At the DFT (LDA) level, neutral antisite germanium on the bismuth sublattice (Ge(Bi)) (site 1 of 2) in a sheet of GeBi2Te4 (28-atom cell, from the pure elements) (remark: doubtful: it includes the strain energy of another functional's geometry) shows an E_f of 0.39 eV.

At the optB88-vdW level, the neutral germanium self-interstitial (Ge(i)) in Zn2SrBaGe2 in P-6m2, no. 187 (24-atom cell, from the pure elements) shows an E_f of 1.16 eV.

According to r²SCAN+D3(BJ), a neutral W vacancy (next to 3 S and 3 Se) in W2SSe3 in Pmn21 (24-atom cell, from the pure elements) has an E_f of 5.26 eV.

According to DFT (LDA), the neutral sulfur self-interstitial (S(i)) in K2Sb2HfS6 in P-3, no. 147 (33-atom cell, from the pure elements) (remark: doubtful: it includes the strain energy of another functional's geometry) has an E_f of 0.44 eV.

At the DFT-PBE level, a neutral copper interstitial defect (Cu(i)) in Lu2Y2La2O9 in P3m1, no. 156 (45-atom cell, from the pure elements) shows an E_f of 4.08 eV.

According to DFT-PBEsol, a neutral vacant oxygen site (Va(O)) (site 2 of 8) in ordered Zr0.25Ti0.75O2 in Cm, no. 8 (36-atom cell, from the pure elements) has an E_f of 5.66 eV.

At the DFT-PBE level, a neutral vacant tellurium site (Va(Te)) (site 5 of 6) in a sheet of Bi3SbTe6 (20-atom cell, from the pure elements) shows an E_f of 1.32 eV.

At the DFT-PBEsol level, a neutral boron interstitial defect (B(i)) in Cr2S3 in R-3, no. 148 (30-atom cell, Cr-rich) shows an E_f of 2.14 eV.

At the DFT-r2SCAN level, a neutral copper interstitial defect (Cu(i)) in ordered Sn0.25Si0.75 in R3m, no. 160 (28-atom cell, Si-rich) shows an E_f of 1.52 eV.

According to vdW-DF-C09, a neutral vacant sulfur site (Va(S)) (site 5 of 5) in Zn5CdS5Se in P3m1, no. 156 (36-atom cell, from the pure elements) (remark: doubtful: it includes the strain energy of another functional's geometry) has an E_f of 3.04 eV.

According to PET-MAD-S 1.6+D3(BJ) (machine-learned potential), a neutral vacant phosphorus site (Va(P)) in NbP in I41md, no. 109 (36-atom cell, P-rich) has an E_f of 4.07 eV.

According to DFT-PBEsol, the neutral sodium self-interstitial (Na(i)) in Ag2Na3Cl5 in Immm, no. 71 (30-atom cell, from the pure elements) has an E_f of -0.23 eV.